DFT results

compound, symmetry, system, functional, result
Ca3GaN3, P63/m, -, DD-r2SCANH with spin-orbit coupling, "DD-r²SCANH direct–fundamental gap difference E_g,dir − E_g 0.27 eV"
cassiterite (tin dioxide), -, O interstitial, the study of a defect in DD-RSH-CAM (with r2SCAN's lattice and size correction), donor ionisation energy E_C − E_D calculated with DD-RSH-CAM 2.23 eV; deepest defect level from the nearest band edge (DD-RSH-CAM) 1.92 eV
monoclinic Ca2TiRuO6(11-1), P21/c, -, DFT-r2SCAN, surface energy γ 1.39 J/m2
Ti3AlN, Pm-3m, compare: structure, DFT (LDA), V_LDA 13.29 Å³/atom; energy of formation ΔE_f (DFT-LDA) -1.129 eV atom⁻¹
orthorhombic Ag2CdGaSe4, Pmn21, -, r2SCAN+rVV10, shear modulus G 10 GPa; E 28 GPa
monoclinic Li4Sr3Si2N6, C2/m, -, DFT-r2SCAN, average volume per atom 12.2 Å³/atom
hexagonal V2ZnC, P63/mmc, "neutral C vacancy defect, carbon-rich environment", DFT-r2SCAN, formation energy 3.15 eV
monoclinic Y2FeCrO6, P21/c, -, DFT-HSE06, theoretical E_g^dir 3.07 eV